Calculated properties

PBE0 gives WCl3Br in C2/m, #12 (pressurized to 0.5 GPa) a theoretical smallest direct gap of 1.992 eV. DFT-PBEsol predicts that BaPd2Zn5 in Immm has a density of states within about 0.2 eV of the Fermi level of 0.440 states/eV per atom. hybrid DFT (HSE06) gives InGe2Te3 in Immm (+1.5% biaxial strain in the (001) plane) a density of states within about 0.2 eV of the Fermi level of 0.331 states/eV per atom. DFT (r2SCAN) gives K2GeF6 in Fm-3m, #225 a shear modulus (Hill average) of 11.75 GPa, a Young's modulus (Hill average) of 30.57 GPa, a Poisson's ratio (Hill average) of 0.301, a longitudinal speed of sound in a polycrystal of 3.554 km/s and a transverse speed of sound in a polycrystal of 1.896 km/s.